DFT results

## vacant N site near the boundary between Si$_{3}$N$_{4}$ and GaN(1-100), distance to interface 2 = 1.3 Å, in a-Si$_{3}$N$_{4}$, Si coordination number 3
TASK results
remark: one site in one model; the defect moves or rebonds away from this site; not converged with the cell's size; the same calculation in HSE06 missed its lab check
effective correlation energy U_eff at charge state +2: -0.24 eV
effective correlation energy U_eff at charge state +1: 2.41 eV